Simulation summary

Formula, Space group, Functional, Result
Mg6FeO8, Fm-3m, r2SCAN+U, density 3.76 g/cm³; energy above competing phases 19 meV/atom
MgPt5As, P4/mmm, r²SCAN, density 16.08 g/cm³; energy above competing phases -26 meV/atom; cohesive energy 5.23 eV/atom; states at Fermi level 0.38 per eV per atom
CsMgPdF5, Imma, r2SCAN+rVV10, density 4.75 g/cm³; energy above competing phases 22 meV/atom; cohesive energy 4.22 eV/atom
Ba5OS4, I4, rev-vdW-DF2, density 4.55 g/cm³; energy above competing phases 56 meV/atom